First-principles data

When a freestanding nanosheet of polar Pmn2_1-phase HfO2 with (011) faces and 8 cation layers (indexed using lattice constants 3.4 × 5.1 × 3.8 Å, uncoated, each face named for its polarity prior to relaxation) is calculated with r²SCAN+rVV10 (remark: not checked against measurements; the film left that phase as it relaxed, and what it became depends on the search; the phase may yet survive in DFT; a lower form may have been missed), the excess stress per face along the cell's 6.81 Å edge (positive if tensile) is 8.56 N/m, the excess stress per face perpendicular to the cell's 6.81 Å edge (positive if tensile) is -4.53 N/m and the magnitude of the shear excess stress per face along the cell's 6.81 Å edge is 2.99 N/m.